{"compound": "CaNiGe2", "space_group": "Cmcm", "system": "r2SCAN structure, axes c < a < b", "method": "DFT-r2SCAN", "product ρλ of resistivity and mean free path (constant mean free path, along a) [×10⁻¹⁶ Ω m²]": 13.6, "product ρλ of resistivity and mean free path (constant mean free path, along b) [×10⁻¹⁶ Ω m²]": 19.2, "product ρλ of resistivity and mean free path (constant mean free path, along c) [×10⁻¹⁶ Ω m²]": 10.4, "product ρλ of resistivity and mean free path (constant mean free path, from the conductivity's mean over directions) [×10⁻¹⁶ Ω m²]": 13.5}
{"compound": "a free-standing (100) film of 8 cation layers cut from anatase (I41/amd) TiO2", "system": "2×1 cell, with 7 H2O taken up on each face per 72 Å² cell", "method": "r²SCAN+rVV10", "remark": "not checked against measurements", "mean bond length in cation layer 1 (counted from the surface, mean of both faces) [Å]": 1.932, "mean bond length in cation layer 2 (counted from the surface, mean of both faces) [Å]": 1.949, "mean bond length in cation layer 3 (counted from the surface, mean of both faces) [Å]": 1.943, "mean bond length in cation layer 4 (counted from the surface, mean of both faces) [Å]": 1.945}
{"compound": "interstitial H in amorphous In-Ga-Zn oxide (In:Ga:Zn = 1:4:1)", "system": "mean over samples", "method": "DFT-r2SCAN", "remark": "a learned potential made the glass; not checked against measurements; the RPA puts such levels lower in energy", "transition level below conduction band (+1/-1, between each charge's most stable site, counting only the hydride at -1) [eV]": -0.67}
{"compound": "Si-O hydrolysis aided by H2NCH2CH2NH2 (aqueous, SiO₂ modeled as the cluster Si(OSiH₃)₂(OH)-OSiH₃)", "system": "3 added explicit waters, c(etchant) = 1 mol/L, along the associative path", "method": "r²SCAN-D4/SMD//B3LYP-D4", "remark": "this method missed its lab check", "Gibbs energy of the reactant complex relative to the separated reactants (25 °C) [kJ/mol]": -4.9, "Gibbs energy of the first transition state relative to the separated reactants (Si-O forms and H transfer, 25 °C) [kJ/mol]": 36.9, "Gibbs energy of the first intermediate relative to the separated reactants (adduct, 25 °C) [kJ/mol]": 31.8, "Gibbs energy of the second intermediate relative to the separated reactants (adduct, 25 °C) [kJ/mol]": 12.2, "Gibbs energy of the third transition state relative to the separated reactants (Si-O breaks, 25 °C) [kJ/mol]": 37.8, "Gibbs energy of the product complex relative to the separated reactants (25 °C) [kJ/mol]": -10.3}
{"compound": "HfO2", "space_group": "Pca21", "system": "F on O's site next to F on O's site, in its lowest form at each charge", "method": "DFT-HSE06", "remark": "not checked against measurements", "relaxation volume (charge 0) [Å³]": 2.3, "slope of the formation energy with tensile biaxial strain in the (001) plane (charge 0) [meV/%]": 11, "slope of the formation energy with tensile strain under uniaxial stress along [100] (charge 0) [meV/%]": 1}
{"compound": "amorphous SiO₂ with 4.1 OH/nm²", "system": "band of the rock of CH3 bonded to Si (the highest in wavenumber of 3 such; 2 modes per cell) at the reacting site after the step O-H* + SiMe3Cl → O-SiMe2Cl* + CH4, supercell cross-section 1.5 nm²", "method": "DFT-PBEsol", "remark": "not checked against measurements; one small patch, and a learned potential made the glass; the product may have lower forms", "infrared intensity (per cell, field normal to the surface) [km/mol]": 33}
{"compound": "clean Ru(0001)", "system": "S atom (bonded to 2 O, and to Ru of the surface) of intact adsorbed SO2, adsorbed at a surface density of 0.99 × 10¹⁴ per cm²", "method": "r²SCAN on r²SCAN+rVV10 geometries", "Bader charge of S (ground state) [e]": 1.52, "Bader charge of S (with the core hole, counting its charge) [e]": 1.04, "adsorbate's gain of Bader electrons with the core hole (which overstates the charge transfer)": 0.83}
{"compound": "Ir(100) slab, initially bare, with H surface coverage of 6.8 atoms per square nanometre", "system": "reaction 1/2 H2(g) → H(surface), 1.18 nm^2 surface supercell", "method": "rev-vdW-DF2//r²SCAN+rVV10", "remark": "r2SCAN+rVV10 missed its lab check", "mean reaction energy (from zero up to this coverage) [eV]": -0.65, "mean reaction energy (from 3.4 per nm² up to this coverage) [eV]": -0.63}
{"compound": "O-vacancy defect in low-density a-InGaZnO₄ (5.53 g cm⁻³)", "system": "168-atom model no. 3", "method": "DD-PBE0", "remark": "a learned potential made the glass; not checked against measurements", "transition level below conduction band (+2/0, between each charge's most stable site) [eV]": 0.38}
{"compound": "GaN", "system": "Pt interstitial (Ptᵢ), total magnetic moment 1 μB for q = +1 and 0 μB for q = 0", "method": "DD-r²SCAN", "remark": "from an extrapolated curve; such barriers missed their lab check, and real ones can be far lower", "classical capture barrier from the configuration-coordinate curves (hole capture at charge 0) [eV]": 0.51}
{"compound": "diamond cubic Si", "space_group": "Fd-3m", "system": "Rh on Si's site", "method": "DFT-HSE06", "distance from the Rh atom to its nearest neighbour, Si (charge +1) [Å]": 2.35, "displacement of the Rh atom from the lattice site (charge +1) [Å]": 0.06, "distance from the Rh atom to its nearest neighbour, Si (charge 0) [Å]": 2.31, "displacement of the Rh atom from the lattice site (charge 0) [Å]": 0.11, "distance from the Rh atom to its nearest neighbour, Si (charge -1) [Å]": 2.26, "displacement of the Rh atom from the lattice site (charge -1) [Å]": 0.31}
{"compound": "gaseous GaCl2(NC4H8)⁻", "system": "doublet, anion of: dichloro(pyrrolidino)gallium", "method": "ωB97X-D3(BJ)", "Ga-Cl distance (center to ligand) [Å]": 2.273, "Ga-N distance [Å]": 1.898, "Cl-Ga-Cl angle [degrees]": 109, "Cl-Ga-N angle [degrees]": 105}
{"compound": "isolated neutral H–Kr diatomic system", "system": "lowest electronic state found, relative to the separated-atom limit", "method": "scalar-relativistic LDA", "remark": "not checked against measurements", "interaction energy (2 Å apart) [eV]": 0.216, "interaction energy (2.2 Å apart) [eV]": 0.066, "interaction energy (2.4 Å apart) [eV]": -0.004, "interaction energy (2.6 Å apart) [eV]": -0.034}
{"compound": "bare Pnma-NiSi(010) (shortest cell edge along b)", "system": "Si atom (in Br3Si; bonded to 3 Br, and to Si of the surface) of reacted SiBr4 (split into Br3Si (on Ni and Si) and Br (on Si)), adsorbed at a surface density of 0.89 × 10¹⁴ per cm²", "method": "r²SCAN on r²SCAN+rVV10 geometries", "remark": "the thin slab distorts; the surface is metastable, as it has a lower form; other products may be lower", "Bader charge of Si (ground state) [e]": 1.53, "Bader charge of Si (with the core hole, counting its charge) [e]": 0.60, "adsorbate's gain of Bader electrons with the core hole (which overstates the charge transfer)": 0.86}
{"compound": "RuAl(110) with 1.0 Cl per nm² on the terrace", "system": "etch step *AlCl + *Cl → AlCl2(g) (the Al is an adatom, and takes Cl from the terrace), 1.00 nm^2 surface supercell", "method": "r²SCAN+rVV10", "remark": "r2SCAN+rVV10's magnetism here may be an artefact", "Al-Cl distance at the transition state (a bond that the reaction forms) [Å]": 2.42, "Al-Cl distance at the transition state (a bond that the reaction breaks) [Å]": 2.66, "Ru-Cl distance at the transition state (a bond that the reaction breaks, shorter of two) [Å]": 2.73, "Ru-Cl distance at the transition state (a bond that the reaction breaks, longer of two) [Å]": 3.15, "lower bound on the transition state's imaginary frequency [cm-1]": 43}
{"compound": "(Sr, Ta) co-doped anatase TiO₂ (1 Sr_Ti + 2 Ta_Ti in 8 f.u.)", "system": "stress-free P1 structure, lowest-energy arrangement identified, parent anatase axes, a ≤ b", "method": "DFT-PBEsol", "remark": "not checked against measurements; includes local shifts around the defects", "mean polar displacement of Ti along a [Å]": 0.007, "mean polar displacement of Ti along b [Å]": 0.015, "mean polar displacement of Ti along c [Å]": 0.084}
{"compound": "tetragonal Hf₂Ni₂Sn", "space_group": "P4/mbm", "system": "crystal structure from r2SCAN", "method": "r²SCAN with spin–orbit coupling", "ballistic conductance per area (across the (001) plane) [×10¹⁵ S/m²]": 0.698, "ballistic conductance per area (across the (100) plane) [×10¹⁵ S/m²]": 0.246, "ballistic conductance per area (across the (110) plane) [×10¹⁵ S/m²]": 0.239, "ballistic conductance per area (across the (101) plane) [×10¹⁵ S/m²]": 0.645, "ballistic conductance per area (across the (111) plane) [×10¹⁵ S/m²]": 0.604}
{"compound": "β-Si₃N₄(0001) with 6.0 OH and 6.0 NH per nm², after Cl-for-OH exchange at 6.0 per nm²", "system": "1.50 nm^2 surface supercell", "method": "r²SCAN+rVV10", "remark": "from a provisional projection; the starting surface has a lower form", "mean Cl-Si ICOHP (added Cl bonded to 1 Si) [eV]": -7.52, "mean Cl-Si bond order ICOBI (added Cl bonded to 1 Si)": 0.85}
{"compound": "clean Si(001)-(2×1) surface with one Ga substituted just below the reaction site", "system": "reaction SiH3CH3(g) → SiH2CH3* + H* (dissociative adsorption) at the two atoms of one dimer (bare Si and bare Si), periodic surface cell, 2.36 nm²", "method": "r²SCAN+rVV10", "remark": "this method missed its lab check on barriers", "activation barrier (from the adsorbed state) [eV]": 0.34, "transition-state energy (relative to the separated reactants) [eV]": -0.25, "reverse barrier [eV]": 2.06, "overall barrier (largest rise from any state to a later one) [eV]": 0.34}
{"compound": "O vacancy with added 2 H near the interface of Si4O5N2 on Si(001)", "system": "depth in a-Si₄O₅N₂ = 0.3 Å, relative to interface 1", "method": "DFT-HSE06", "remark": "one site in one model; the passivant doesn't stay bonded at the defect; this method missed its lab check", "isotropic Si-29 hyperfine coupling of the atom with the most spin (charge state +1) [MHz]": -619.6}
{"compound": "gas-phase dissociation MgMe(NH2) → Mg(NH2) + CH3", "method": "ωB97M-V//ωB97X-D3(BJ)", "remark": "not checked against measurements", "bond dissociation energy at 0 K [eV]": 2.86}
{"compound": "reaction Ta(CH3O)5(g) + 2 SiCl4(g) → TaSi2(s) + 5 CO(g) + 7/2 H2(g) + 8 HCl(g)", "method": "CCSD(T) with measured sublimation enthalpies and rev-vdW-DF2's formation energy of the solid", "reaction enthalpy at 298 K [eV]": 13.05}
{"compound": "the gas-phase dissociative electron attachment e⁻ + SiMe3(SH) → SiMe3 + SH⁻", "method": "B2GP-PLYP-D3(BJ)//ωB97X-D3(BJ)", "remark": "not checked against measurements", "thermochemical threshold energy at 0 K [eV]": 1.80}
{"compound": "substitutional F on the O site in amorphous In-Zn-O (In:Zn = 1:1)", "system": "first coordination shell of the O site before defect formation: Zn 1.96 Å, In 2.09 Å, In 2.14 Å, Zn 2.22 Å", "method": "DFT-r2SCAN", "remark": "a learned potential made the glass; not checked against measurements; one site in one model; in a larger cell the conduction band may take its electrons; includes a lasting rearrangement of the glass", "transition level below conduction band (+1/-1) [eV]": -1.43}